DFT (PBEsol) predicts that Pd5Si2 (space group C2/c) has a V/N of 14.4 Å³ per atom.
HSE06 hybrid DFT gives Ga5AlN3As3 (space group P3m1) (remark: doubtful: it includes the strain energy of another functional's geometry) a heat of formation of -0.22 eV atom⁻¹.
r2SCAN meta-GGA predicts that Ba2LaIrO6 (space group C2/m) (ε_biax = +0.5% in the (001) plane) has a cell length a of 10.53 Å, a b of 6.067 Å, a cell parameter along the c axis of 6.098 Å, a mass density of 7.355 g cm⁻³, a mean nearest-neighbour distance of 2.173 Å and a min. O–1NN distance of 1.974 Å.
r2SCAN+SOC gives Zr4MoIr3 (space group I4/mmm) (remark: doubtful: it includes the strain energy of another functional's geometry) a heat of formation of -0.77 eV atom⁻¹.
LAK gives BaHTeI (space group P6_3mc) a mh* (harmonic average over directions) of 1.247 m_e.
DFT (PBEsol) gives Ni2AgCu5 (space group C2/m) a min. Cu–1NN distance of 2.457 Å and a maximum first-shell Cu–neighbour separation r_max of 2.658 Å.
r2SCAN meta-GGA gives La3Ag2NiGa2Sn (space group Imm2) a theoretical E_gap of 0.00 eV.
PBEsol+DMFT predicts that MnFe2Ni8 (space group C2/m) (under uniaxial strain of +1.2% in the [100] direction) has a maximum long-time d-shell magnetic moment in the paramagnetic phase of 3.366 μB and a largest unscreened (instantaneous) d-shell local moment of 3.563 μB.
DFT (PBEsol) gives Sr4PbO5 (space group I4) (remark: doubtful) a mh* (harmonic average over directions) of 0.756 m_e.
PET-OMat-S (machine-learned potential) gives Mg2Hg6S5Se3 (space group P3m1) an elastic stiffness coefficient c44 of 14.59 GPa, a Poisson's ratio (Hill) of 0.344, a longitudinal wave speed cL in a polycrystal of 3.308 km s⁻¹, a speed of sound (shear waves, polycrystal) of 1.613 km s⁻¹ and a θD from elastic constants of 179.1 K.
MACE-MPA-0 (machine-learned potential) gives CuTi (space group Pm-3m) (cell parameters taken from CuZr) (remark: without LO-TO splitting) a maximum zone-center phonon frequency (no LO-TO splitting) of 103 1/cm.
r2SCAN meta-GGA gives Hf3RhFe2Al3 (space group P-62m) a heat of formation of -0.45 eV atom⁻¹.